Simulation summary

β-Si<sub>3</sub>N<sub>4</sub> in P6<sub>3</sub>/m, pair made of an oxygen interstitial defect and a vacancy on the silicon sublattice, charge +3, spin 1/2, about C1 symmetry, nucleus: Si with 4 N at 1.72 to 1.83 Å, 2.74 Å from the atom with the most spin
functional: HSE
remark: the isotropic part lacks core polarization
eigenvalue of A(²⁹Si) closest to zero: -16.6 MHz
median-magnitude eigenvalue of A(²⁹Si): -16.9 MHz
²⁹Si A-tensor eigenvalue of greatest magnitude: -25.1 MHz

4H-SiC, iron at the silicon position, 4H polytype, charge +2, spin 1, on the hexagonal site of Si, about C3v symmetry, nucleus: Si with 4 C at 1.88 to 1.89 Å, 5.33 Å from the atom with the most spin, mean of 9 alike
functional: HSE
remark: may be spin-contaminated; the isotropic part lacks core polarization
eigenvalue of A(²⁹Si) closest to zero: -1.36 MHz
median-magnitude eigenvalue of A(²⁹Si): -1.44 MHz
²⁹Si A-tensor eigenvalue of greatest magnitude: -1.78 MHz

Si, pair made of substitutional zinc and substitutional antimony, charge 0, spin 1/2, about Cs symmetry, nucleus: Si with 4 Si at 2.36 to 2.37 Å, 2.36 Å from the atom with the most spin, mean of 2 alike
functional: HSE
remark: probably depends on the cell's size; the isotropic part lacks core polarization
eigenvalue of A(²⁹Si) closest to zero: -0.46 MHz
median-magnitude eigenvalue of A(²⁹Si): -1.41 MHz
²⁹Si A-tensor eigenvalue of greatest magnitude: -15.7 MHz

low quartz (SiO<sub>2</sub>), pair made of nitrogen at the oxygen position and nitrogen at the oxygen position, charge +1, spin 1/2, about C1 symmetry, nucleus: Si with 3 O at 1.58 to 1.61 Å and 1 N at 1.81 Å, 1.81 Å from the atom with the most spin
functional: HSE
remark: the isotropic part lacks core polarization
eigenvalue of A(²⁹Si) closest to zero: 12.0 MHz
median-magnitude eigenvalue of A(²⁹Si): 13.5 MHz
²⁹Si A-tensor eigenvalue of greatest magnitude: 14.3 MHz